Crystal & Space group & Theory & MLIP-relaxed volume (no DFT relaxation) [A^3/atom] & E$_{f}$ (MLIP energy and geometry, not DFT-relaxed) [eV atom⁻¹] & Energy relative to competing phases from a machine-learning potential, on a geometry optimized with the potential but not with DFT [meV/atom] \\
\hline
Li$_{11}$AlO$_{24}$ & C2/m & a learned potential, on a structure that the potential relaxed and DFT didn't & 8.75 & -1.103 & 177 \\